Calculated properties

SevenNet-l3i5 (machine-learned potential) gives Co at the Rh position (CoRh) in Ni7RhYMg3 [R3m, No. 160] (1 in 4) a substitution energy of 0.8 eV.